PBEsol on HSE06 geometries gives a manganese-for-gallium substitution paired with a sulfur-for-nitrogen substitution in gallium nitride GaN (charge 0, spin 5/2, about Cs symmetry, nucleus: Mn with 3 N at 2.02 to 2.03 Å and 1 S at 2.33 Å, part of the defect and with the most spin) (remark: transition-metal guests' couplings missed their lab check; the orbital term is left out, and may be large) an isotropic ⁵⁵Mn hyperfine coupling a of -42.0 MHz and an axial ⁵⁵Mn hyperfine coupling b (A∥ = a + 2b) of -2.59 MHz. DD-PBE0 on HSE06 geometries predicts that a manganese-for-hafnium substitution in tetragonal HfSiO4 [I41/amd, No. 141] (charge +2, spin 5/2, about Cs symmetry, nucleus: Mn with 6 O at 1.85 to 2.07 Å, part of the defect and with the most spin) (remark: transition-metal guests' couplings missed their lab check; the orbital term is left out, and may be large) has an isotropic ⁵⁵Mn hyperfine coupling a of -86.0 MHz and an axial ⁵⁵Mn hyperfine coupling b (A∥ = a + 2b) of 1.74 MHz. r2SCAN on HSE06 geometries gives a manganese-for-silicon substitution in sinoite (Si2N2O) (charge -1, spin 2, about C1 symmetry, nucleus: Mn with 1 O at 1.81 Å and 3 N at 1.87 to 1.96 Å, part of the defect and with the most spin) (remark: transition-metal guests' couplings missed their lab check; the orbital term is left out, and may be large) an isotropic ⁵⁵Mn hyperfine coupling a of -84.8 MHz and an axial ⁵⁵Mn hyperfine coupling b (A∥ = a + 2b) of -22.5 MHz.